Q: What does r2SCAN give for the Nb interstitial in ZrN in Fm-3m, #225?
A: The Bader charge on Nb is 0.72 e, the Nb site moment, m(Nb) is 0 Bohr magnetons, the defect relaxation volume is 26.6 Å3, the shortest Nb-N interatomic distance is 2.06 Å and the shortest Nb-Zr interatomic distance is 2.22 Å.

Q: What does binary-encounter-Bethe (BEB) theory on G0W0 levels//ωB97X-D3(BJ) give for gaseous AuMe(PH3) (name: methyl(phosphine)gold) (remark: not checked against measurements)?
A: The maximum total electron ionization cross section σ_max is 15.7 Å² and the electron energy at which the ionization cross section peaks is 68 eV.

Q: What does LAK on r²SCAN geometries give for an In atom (bonded to 5 O; 2.98 Å from the defect) at interstitial H (charge -1; as H on metal; nearest metals In at 1.8 Å, Ga at 2.5 Å, Zn at 2.7 Å, In at 3.0 Å and Ga at 3.1 Å) in amorphous In-Ga-Zn oxide (In:Ga:Zn = 3:2:1) (remark: such values missed their lab check, which had only other elements; a learned potential made the glass; usually not the lowest form at this charge)?
A: The ¹¹⁵In nuclear quadrupole coupling constant (C_Q) is 123 MHz.

Task: estimate the ωB97M-V/SMD//B3LYP-D4 result for H3PO4 attack on a GeH(SiH3)2-OH cluster representing SiGe with Ge–O bond rupture in aqueous medium (extra explicit waters: 3, etchant: 1 M, mechanism: associative) (remark: this method missed its lab check; the change with temperature is unreliable).
Answer: largest free energy barrier at 80 °C measured from the reactants or any preceding minimum 51.4 kJ mol⁻¹, log10 of the Eyring rate constant per bond (s⁻¹) at 80 °C and 1 M etchant 5.3, largest free energy barrier at 160 °C measured from the reactants or any preceding minimum 66.7 kJ mol⁻¹ and log10 of the Eyring rate constant per bond (s⁻¹) at 160 °C and 1 M etchant 4.9

Task: estimate the ωB97M-V/C-PCM//B3LYP-D4 result for the aqueous cleavage of the Si-O bond of SiF-O at a corner of the cube Si8O12, whose other corners bear H (a cluster model of SiO2) by F⁻ (3 further explicit waters, etchant at 1 mol/L, associative path) (remark: this method missed its lab check).
Answer: largest free energy barrier at 25 °C measured from the reactants or any preceding minimum 64.0 kJ mol⁻¹ and log10 of the Eyring rate constant per bond (s⁻¹) at 25 °C and 1 M etchant 1.6

Task: estimate the DD-PBE0 on HSE06 geometries result for O-site N adjacent to Y-site Ca in C-type Y2O3 (charge +1, spin 1/2, on the Y site with 6 O at a mean 2.28 Å, about C1 symmetry, nucleus: Y with 6 O at 2.24 to 2.35 Å, 5.01 Å from the atom with the most spin) (remark: the isotropic part lacks core polarization).
Answer: ⁸⁹Y isotropic hyperfine coupling constant -1.60 MHz and ⁸⁹Y uniaxial hyperfine constant (A∥ − a_iso)/2 -0.17 MHz

Task: estimate the r2SCAN result for near-interface O interstitial in the o-Hf0.5Zr0.5O2(100)/a-SiO2 stack (0.5 Å from interface 2 on the a-SiO2 side, q = 0: 1 O + 1 Zr neighbours, q = -2: 1 Hf + 1 Si + 1 Zr neighbours) (remark: one site in one model; the same calculation in HSE06 missed its lab check).
Answer: (0/-2) charge transition level above the VBM of orthorhombic Hf0.5Zr0.5O2 0.87 eV

Q: What does r²SCAN+rVV10 give for the band of the scissor of NH2 bonded to Si (6 modes per cell) at the reacting site before the step N-H* + HfBr4 → N-HfBr3* + HBr on β-Si3N4(0001) with surface densities of 6.0 nm⁻² for NH2 and 6.0 nm⁻² for NH (computational cell 1.5 nm² in area) (remark: not checked against measurements)?
A: The IIR per cell (E ⊥ surface) is 190 km/mol.

Q: What does PBEsol on r²SCAN geometries give for an Y atom dissolved interstitially in amorphous HfO2 (q = +3 e, Fermi level in mid-gap, arithmetic mean over the global-minimum sites of the cells) (remark: not checked against measurements; a learned potential made the glass; the glass settled further in some cells)?
A: The solution energy referenced to bulk Y is -4.86 eV and the insertion energy relative to an isolated Y atom is -9.48 eV.

Q: What does CCSD(T)//ωB97X-D3(BJ) give for the gas-phase formation of NbH4F and AlH2F from NbH3F2 and AlH3 via ligand exchange (remark: not checked against measurements)?
A: The enthalpy of reaction at 298 K is 41.3 kJ mol⁻¹.

Task: estimate the HSE06 result for the Cu interstitial adjacent to Hf-site Ca in monoclinic HfO2 (charge 0, spin 1/2, about C1 symmetry, nucleus: Ca with 7 O at 2.19 to 2.40 Å and 1 Cu at 2.52 Å, part of the defect, 2.52 Å from the atom with the most spin) (remark: the isotropic part lacks core polarization).
Answer: ⁴³Ca Fermi contact coupling 1.55 MHz and anisotropic ⁴³Ca hyperfine constant b (A∥ = a + 2b) -0.10 MHz

Q: What does rev-vdW-DF2 give for the reaction Rh(cod)(Cp)* → Rh(cyclo[CCH2CH2CHCHCH2CH2CH])(Cp)* + H* on Rh(211) precovered with 7.9 NH per nm² (1.78 nm² cell, cod: 1,5-cyclooctadiene) (remark: this method missed its lab check on clean surfaces' barriers; it binds differently on the clean surface)?
A: The change in transition-state energy from the clean surface, with both energies relative to the gas is 3.17 eV.

Q: What does B3LYP-D4/C-PCM give for the first transition state in the aqueous cleavage of the In-As bond of In(OH)2(H2O)-AsH2 (a cluster model of InAs) by water (2 further explicit waters, in pure water, hydrolysis; at this point: 3 H transfers)?
A: The In–As(leaving group) distance is 2.600 Å and the magnitude of the imaginary frequency ν‡ is 1074 1/cm.

Q: What does r²SCAN on r²SCAN+rVV10 geometries give for a C atom (bonded to 2 H, C and S) of intact adsorbed HexSH on hydroxylated monoclinic ZrO2(-111) surface (4.5 bridging OH/nm²) (adsorbed at an areal density of 0.75/nm²) (remark: at best metastable, as a reacted form is lower)?
A: The ground-state Bader charge of C is -0.10 e, the Bader charge of C with the core hole (hole charge included) is -1.10 e and the extra electrons in the adsorbate's Bader volumes with the core hole relative to the ground state (overestimate of charge transfer) is 0.14.

Task: estimate the r²SCAN ΔSCF result for a Ga atom (neighbours O at 1.82, 1.83 and 1.85 Å; H at 1.71 Å; nearest metal Zn at 3.07 Å; 1.71 Å from the defect) at an O vacancy holding one H (charge +1; as H on metal; the missing O was bonded to 3 Ga; nearest metals Ga at 1.8 Å, Ga at 1.9 Å, Ga at 2.5 Å, Zn at 3.4 Å and Zn at 3.6 Å) in non-crystalline Ga-Zn oxide of metal composition Ga:Zn = 1:2 (remark: not checked against measurements; a learned potential made the glass; includes a lasting rearrangement of the glass; without the cell's charged background, about 0.2 eV higher per unit of positive charge).
Answer: ΔEB(Ga 2p) with respect to the pristine-film Ga average 0.60 eV

Q: What does DD-RSH-CAM give for Al-site Ir in zinc-blende AlSb?
A: The dNN(Ir–Sb) at q = -1 is 2.55 Å, the Δr(Ir) from the lattice site, q = -1 is 0.21 Å, the dNN(Ir–Sb) at q = -2 is 2.55 Å and the Δr(Ir) from the lattice site, q = -2 is 0.24 Å.

Q: What does HISS give for H_i in the interface region of HfO2 on In-terminated InAs(001) (6.2 Å into the InAs from interface 1, the upper cation-terminated (001) face of InAs against HfO2, bonded to 1 As at charge +1, bonded to 1 In at charge -1) (remark: one site in one model; its depth differs with its charge; the same calculation in HSE06 missed its lab check)?
A: The defect effective U parameter centered on charge state 0 is -0.70 eV.

Q: What does RPBE//rev-vdW-DF2 give for the reaction Al(C2H5)2* → Al(C2H5)* + C2H5* on Al/Cu-terminated η2-CuAl(001) (axes b < c < a) (remark: this method puts whole depositions too far uphill)?
A: The ΔE_rxn (species adsorbed separately) is -0.43 eV.

Q: What does B2GP-PLYP-D3(BJ)//ωB97X-D3(BJ) give for gaseous MoCl(NCMe) (name: (acetonitrile)chloromolybdenum) (remark: not checked against measurements; a ground state's spin is unsure; the ion may have a lower form)?
A: The AEA (anion rearranges) is 1.52 eV.

Q: What does r²SCAN+rVV10 give for CF on hydroxylated anatase TiO2(001) with 4.7 terminal OH per nm² (molecular adsorbate, areal density 0.78 nm⁻²) (remark: not checked against measurements; a self-trapped state could be lower; the gap nearly closes, so it's sensitive to the cell and method; the real surface's reconstruction is left out; at best metastable, as a reacted form is lower in r2SCAN+rVV10; a bond of the surface opens)?
A: The adsorption energy, defined as E(adsorbate/surface) − E(surface) − E(free adsorbate) is -3.22 eV.

Q: What does PBEsol give for Co diffusion along the Σ5 (310)[001] symmetric tilt grain boundary in bcc Nb (remark: the same calculation in r2SCAN missed its lab check)?
A: The energy of the Co_Nb–V_Nb pair relative to the most stable Co state there is 0.62 eV.

Task: estimate the DD-RSH-CAM result for Rh on Cd's site in wurtzite CdS in P63mc.
Answer: dNN(Rh–S) at q = -1 2.45 Å and Δr(Rh) from the lattice site, q = -1 0.23 Å

Q: What does LAK ΔSCF on r²SCAN geometries give for an O atom (of a hydroxyl; neighbours In at 2.23 Å (which has 7 O), In at 2.24 Å (6 O), In at 2.52 Å (5 O); H at 0.967 Å; 0.97 Å from the defect) at interstitial H (charge -1; as a hydroxyl; nearest metals In at 2.5 Å, In at 2.7 Å, In at 2.9 Å, In at 2.9 Å and In at 3.1 Å) in In2O3 (amorphous) (remark: a learned potential made the glass; the structure isn't a minimum in HSE06; it may ionize in a larger cell; metals trap two of the electrons, and in HSE06 such forms are almost never as stable as charge +1; without the cell's charged background, about 0.2 eV higher per unit of positive charge)?
A: The ΔEB(O 1s) with respect to the pristine-film O average is 1.16 eV.

Task: estimate the DD-PBE0 on HSE06 geometries result for a S substitutional adjacent to a Ga substitutional in diamond-cubic Ge in Fd-3m, #227 (at the measured lattice, charge 0, spin 1/2, about C3v symmetry, nucleus: Ge with 4 Ge at 2.45 to 2.46 Å, 2.45 Å from the atom with the most spin, mean of 6 alike) (remark: the cell is far too small for this state; sensitive to the k-mesh).
Answer: spin density integrated over the atom's Voronoi cell 0.014 electrons

Task: estimate the HSE06 ΔSCF on r²SCAN+rVV10 geometries result for a surface O atom (bonded to 2 Al, and to Al of the adsorbate; level with the adsorbate-free surface's top heavy atom) beside the adsorbed product of the step O-AlMe(OiPr)* + H2O → O-Al(OH)(OiPr)* + CH4 (earlier: AlMe2(OiPr) monomer binds at O-H and loses Me as CH4) on hydroxyl-covered (0001) face of alpha-Al2O3 bearing 15.3 bridged OH groups per square nanometre (adsorbed at an areal density of 0.73/nm²) (remark: its lab check passed, but had no case like this; the product may have lower forms).
Answer: O 1s BE (vs. E_vac of the adsorbate-free surface, one-point calibration to experiment) 533.77 eV and oxygen 1s core-electron binding energy shift (ΔCEBE) from the same level in the substrate -0.39 eV

Q: What does PBEsol give for P segregant at the Σ11 (113)[1-10] STGB in fcc Ag (one impurity atom per 0.70 nm²) (remark: the same calculation in r2SCAN missed its lab check)?
A: The min E_seg vs. substitutional solute in bulk Ag (E_seg < 0: segregation favored) is -0.13 eV.

Task: estimate the r²SCAN molecular dynamics result for one impact of a neutral 25 eV Ar atom on silanol-bearing (4.9 single SiOH per nm²) α-cristobalite SiO2(101) given 2.5 HF per nm² (impinging along the normal, aimed 0.1 Å from the highest Si, with the line 0.65 Å from an F atom 0.4 Å over the top and 0.10 Å from an Si atom 1.1 Å under the top, surface at 0 K, depths below the host's highest atom (above it negative)) (remark: the total energy wasn't well conserved; one trajectory, not a mean).
Answer: slab KE at t = 64.2 fs 9.17 eV, slab KE at t = 104.7 fs 8.10 eV, slab KE at t = 148.2 fs 6.56 eV, slab KE at t = 193.2 fs 6.32 eV, slab KE at t = 238.2 fs 4.71 eV and slab KE at t = 278.7 fs 4.52 eV

Task: estimate the HSE06 result for the H interstitial adjacent to Hf-site La in HfZrO4 in Pc, #7 (polar orthorhombic phase, Hf and Zr in alternate (001) planes, charge -1, spin 1/2, about C1 symmetry, nucleus: O with 2 Zr at 2.11 to 2.30 Å and 2 Hf at 2.13 to 2.20 Å, 2.3 Å from the atom with the most spin) (remark: this charge is never the stable one).
Answer: ¹⁷O HFC principal value Aii (lowest in magnitude) -3.61 MHz, ¹⁷O principal hyperfine coupling constant (middle by magnitude) -3.98 MHz, largest-magnitude principal value of the ¹⁷O hyperfine tensor -13.3 MHz and core contribution to the ¹⁷O Fermi contact term 1.66 MHz

Task: estimate the PW6B95-D3(BJ)//ωB97X-D3(BJ) result for the gas-phase protolysis BBr2I + HI → BBrI2 + HBr.
Answer: enthalpy of reaction at 298 K 14.0 kJ mol⁻¹

Q: What does PBE0-D3(BJ)//ωB97X-D3(BJ) give for the gas-phase dissociative ionization e⁻ + VPhCl3 → VPhCl2 + Cl⁺ + 2 e⁻ (remark: not checked against measurements)?
A: The thermodynamic threshold (T = 0 K) is 16.34 eV.

Task: estimate the r2SCAN result for a Zn atom (bonded to 5 O and 1 H; to 5 O without the defect; 1.77 Å from the defect) at interstitial H (charge -1; as H on metal; nearest metals Zn at 1.7 Å, Zn at 1.8 Å, Zn at 2.4 Å, Zn at 3.0 Å and Zn at 3.3 Å) in amorphous In-Zn oxide (In:Zn = 1:3) (remark: not checked against measurements; a learned potential made the glass; it may ionize in a larger cell; usually not the lowest form at this charge; without the cell's charged background, about 0.2 eV higher per unit of positive charge; with the core hole its sign may differ).
Answer: initial-state Zn 1s binding energy relative to the average for zinc in the defect-free film -0.07 eV and defect-induced initial-state shift in the Zn 1s binding energy of the same atom 0.12 eV

Task: estimate the optB88-vdW//rev-vdW-DF2 result for Si3H8 adsorbed on Si-terminated tetragonal MoSi2(112) precovered with 8.1 Cl per nm² (1.24 nm² cell) (remark: the same calculation in rev-vdW-DF2 missed its lab check on clean surfaces; the surface itself rearranges; the layer has a lower arrangement that the search missed; may include a further rebuilding of the surface).
Answer: energy of adsorption (negative = exothermic) -0.67 eV and adsorption energy penalty vs. the clean surface (positive = weaker binding) -0.03 eV